- the reaction N2O* → NO* + N* on Ru(0001) precovered with 1.9 (Cp) per nm², 1.59 nm² cell: r2SCAN+rVV10//rev-vdW-DF2 (remark: the same calculation in rev-vdW-DF2 missed its lab check on clean surfaces' barriers) activation barrier from the adsorbed reactant 0.19 eV, reverse activation barrier from the separately adsorbed products 2.27 eV, energy of the transition state relative to the gas-phase reactant -1.54 eV
- AlCu (C2/m), nitrogen at an interstitial site, beta = 125°: DFT-r2SCAN (remark: not checked against measurements; a lower pair with a displaced host atom isn't counted) formation energy relative to that of N's most stable site (extreme Cu-rich limit, where a native defect costs no energy) 0.05 eV, formation energy relative to that of N's most stable site (chemical potentials midway between their two extremes) 0.27 eV